* Zr3AgN (Cmcm): DFT (r2SCAN) E_form -0.89 eV/atom
* monoclinic Sm2NiMnO6 (P21/c): r2SCAN+U E_form -2.84 eV/atom
* NbMoGaC (P63mc): DFT (r2SCAN) E_form -0.37 eV/atom
* monoclinic Fr2AmF7 (C2/c): DFT (r2SCAN) E_form -3.08 eV/atom